DFT results

1. Mg3HgSe2Te2 (P3m1): AM05 hole mass (harmonic mean over directions) 0.224 m_e
2. potassium platinum selenide K2Pt3Se4 (#69): PET-OMat-S (machine-learned potential) bulk modulus 19 GPa
3. ordered Sr0.5Ca0.5CuAs (#164): HSE06 formation energy -0.9 eV/atom
4. intermetallic RhCu2Ga (#123), uniaxial strain ε = +2% along [110]: r2SCAN+SOC density of states within about 0.2 eV of the Fermi level 0.224 states/eV per atom, mean Fermi velocity 6.736 10⁵ m/s, energy relative to the unstrained cell 3.646 meV/atom, uniaxial stress, positive in tension 4.586 GPa